| formula | system | theory | remark | per-cell infrared absorption intensity for light polarized normal to the surface [km/mol] |
|---|---|---|---|---|
| (101)-oriented alpha-cristobalite SiO2 with 4.9 Q3 Si-OH surface sites per nm² | band of the Si-O stretch of O bonded to Hf and Si (one mode per cell) at the reacting site after the step O-H* + HfCp(NMe2)3 → O-Hf(NMe2)3* + CpH, 1.6 nm² cell | DFT-PBEsol | not checked against measurements; the product may have lower forms | 180 |